Simulation summary

ordered In0.8Al0.1Ga0.1As (Cm); r2SCAN+rVV10 (remark: doubtful: it includes the strain energy of another functional's geometry); formation energy referenced to the Imm2 phases of In4AlAs5 and In4GaAs5: 0.197 meV per atom